Simulation summary

Within HSE06+D3, CO2 in #60 (under an applied pressure of 4.5 GPa) (remark: doubtful) is found to have a harmonic mean of the directional hole effective masses of 2.217 mₑ.
InAlTe2 in Cm (+3% uniaxial strain along [100]) was studied in DFT (PBEsol), where its elastic strain energy equals 3.647 meV/atom and its uniaxial stress (tension positive) equals 1.368 GPa.